DFT results

When an O atom (bonded to 1 In, 1 Ga and 1 Zn; 2.88 Å from the defect) at an O vacancy holding one H (charge -1; as H on metal; the missing O was bonded to 1 In, 1 Ga and 1 Zn; nearest metals In at 1.7 Å, Ga at 1.8 Å, Zn at 2.1 Å, Zn at 2.8 Å and Ga at 3.1 Å) in amorphous InGaZnO4 (cooled at 3 K/ps) is calculated with r²SCAN (remark: such values missed their lab check; a learned potential made the glass; metals trap two of the electrons, and in HSE06 such forms are almost never as stable as charge +1), the ¹⁷O QCC (C_Q) is 3.38 MHz and the ηQ is 0.65.